Calculated properties

At the r2SCAN ΔSCF on r2SCAN+rVV10 geometries level, a surface F atom (bonded to 2 Hf; 0.3 Å below the adsorbate-free surface's top heavy atom; one of 2 alike) beside intact adsorbed Hf(NEtMe)4 on fluorinated monoclinic HfO2(-111), with 18.3 F per nm² (coverage 0.76 per nm²) (remark: its lab check passed, but had no case like this; the surface is metastable, as it has a lower form; a bond of the surface opens) shows a F 1s BE (vs. E_vac of the adsorbate-free surface, one-point calibration to experiment) of 692.32 eV.